Simulation summary

compound & space group & theory & volume [Å³ per atom] \\
\hline
Pb2Sn2S2TeSe & Pm, monoclinic & DFT-PBEsol & 27.0 \\